Formula	Symmetry	Functional	Lowest optical phonon frequency at Γ (imaginary shown as negative) [cm^-1]
Cr<sub>2</sub>Fe<sub>2</sub>Ni	Fmm2	PET-OMat-S (machine-learned potential)	21.49
Co<sub>2</sub>AgPd	P2/m	EAM (force field)	76.65